DFT results

At the LDA level, ZrTeSe4 (C2/m) shows a CBM effective mass of 0.09 m₀.
At the HSE06 level, 9R-BaSiO3 (-1.5% (0001) biaxial strain) shows a CBM effective mass of 0.42 m₀.